Calculated properties

Calculations on C₂H₆N₂O [#19] with r2SCAN+rVV10 yield a N 2p electron count per atom (filled states) of 3.9 and a mean energy of the filled nitrogen 2p states measured from the valence band edge of -4.64 eV.
With r²SCAN, we obtain for Ca₂MgPd₂ [#71] a Pd 4d electron count per atom (filled states) of 9.7 and a centroid of the occupied Pd 4d PDOS (EF = 0) of -3.04 eV.
Calculations on SrMg₂RhZn [#123] with r²SCAN yield a Rh 4d electron count per atom (filled states) of 9.1, a centroid of the occupied Rh 4d PDOS (EF = 0) of -2.42 eV, a Zn 3d electron count per atom (filled states) of 10 and a centroid of the occupied Zn 3d PDOS (EF = 0) of -6.90 eV.
With r²SCAN, we obtain for Ti10FeSb5 [I422] a Ti 3d electron count per atom (filled states) of 3.0, a centroid of the occupied Ti 3d PDOS (EF = 0) of -1.43 eV, a Fe 3d electron count per atom (filled states) of 6.7, a centroid of the occupied Fe 3d PDOS (EF = 0) of -2.47 eV, a Sb 5s electron count per atom (filled states) of 1.5 and a centroid of the occupied Sb 5s PDOS (EF = 0) of -10.49 eV.
Calculations on C₃₂H₄₀Cl₄N₂Pd [#2] with r2SCAN+rVV10 yield a N 2p electron count per atom (filled states) of 2.5, a mean energy of the filled nitrogen 2p states measured from the valence band edge of -6.74 eV, a H 1s electron count per atom (filled states) of 0.7, a mean energy of the filled hydrogen 1s states measured from the valence band edge of -5.84 eV, a Pd 4d electron count per atom (filled states) of 8.8 and a mean energy of the filled palladium 4d states measured from the valence band edge of -1.40 eV.
With r²SCAN, we obtain for CoPdAs₆ [#12] an As 4p electron count per atom (filled states) of 3.3 and a centroid of the occupied As 4p PDOS (EF = 0) of -4.24 eV.
Calculations on Zr₂Ni₉Cu [#123] with r²SCAN yield a Zr 4d electron count per atom (filled states) of 3.3, a centroid of the occupied Zr 4d PDOS (EF = 0) of -3.11 eV, a Ni 3d electron count per atom (filled states) of 8.9, a centroid of the occupied Ni 3d PDOS (EF = 0) of -1.94 eV, a Cu 3d electron count per atom (filled states) of 9.8 and a centroid of the occupied Cu 3d PDOS (EF = 0) of -2.71 eV.
Calculations on Y₂Fe₃Rh₂B₄ [#69] with r²SCAN yield a B 2p electron count per atom (filled states) of 2.6 and a centroid of the occupied B 2p PDOS (EF = 0) of -3.52 eV.
Calculations on Sc₂In₃ [#83] with r²SCAN yield a Sc 3d electron count per atom (filled states) of 1.9, a centroid of the occupied Sc 3d PDOS (EF = 0) of -1.45 eV, an In 5s electron count per atom (filled states) of 1.1, a centroid of the occupied In 5s PDOS (EF = 0) of -5.70 eV, an In 5p electron count per atom (filled states) of 2.3 and a centroid of the occupied In 5p PDOS (EF = 0) of -2.85 eV.
With r²SCAN, we obtain for CaMnN₃ [#63] a Mn 3d electron count per atom (filled states) of 5.4, a centroid of the occupied Mn 3d PDOS (EF = 0) of -3.15 eV, a N 2p electron count per atom (filled states) of 3.8 and a centroid of the occupied N 2p PDOS (EF = 0) of -5.40 eV.
Calculations on Mg14NiMnO16 [Pmmm] with r2SCAN+U yield a Ni 3d electron count per atom (filled states) of 8.3, a mean energy of the filled nickel 3d states measured from the valence band edge of -3.83 eV, a Mn 3d electron count per atom (filled states) of 5.2, a mean energy of the filled manganese 3d states measured from the valence band edge of -2.62 eV, an O 2p electron count per atom (filled states) of 5.5 and a mean energy of the filled oxygen 2p states measured from the valence band edge of -3.97 eV.
Calculations on Sr₁₈Co₁₂O₃₅ [#1] with r2SCAN+U yield a Co 3d electron count per atom (filled states) of 6.9, a mean energy of the filled cobalt 3d states measured from the valence band edge of -4.63 eV, an O 2p electron count per atom (filled states) of 5.2 and a mean energy of the filled oxygen 2p states measured from the valence band edge of -2.64 eV.
With r²SCAN, we obtain for CaB₄ [#127] a B 2p electron count per atom (filled states) of 2.6 and a centroid of the occupied B 2p PDOS (EF = 0) of -4.43 eV.
With r²SCAN, we obtain for Pd8Au2Sn [C2/m] a Pd 4d electron count per atom (filled states) of 9.4, a centroid of the occupied Pd 4d PDOS (EF = 0) of -2.38 eV, an Au 5d electron count per atom (filled states) of 9.7, a centroid of the occupied Au 5d PDOS (EF = 0) of -3.98 eV, a Sn 5s electron count per atom (filled states) of 1.3 and a centroid of the occupied Sn 5s PDOS (EF = 0) of -8.23 eV.
Calculations on CaMg₂Ti₂O₇ [#36] with r²SCAN yield a Ti 3d electron count per atom (filled states) of 2.0, a mean energy of the filled titanium 3d states measured from the valence band edge of -3.01 eV, an O 2p electron count per atom (filled states) of 5.1 and a mean energy of the filled oxygen 2p states measured from the valence band edge of -1.94 eV.
With r2SCAN+rVV10, we obtain for RbCuI₂Cl₆ [#2] a Rb 4p electron count per atom (filled states) of 6.0, a mean energy of the filled rubidium 4p states measured from the valence band edge of -9.63 eV, a Cu 3d electron count per atom (filled states) of 9.3, a mean energy of the filled copper 3d states measured from the valence band edge of -2.88 eV, an I 5p electron count per atom (filled states) of 4.7 and a mean energy of the filled iodine 5p states measured from the valence band edge of -1.80 eV.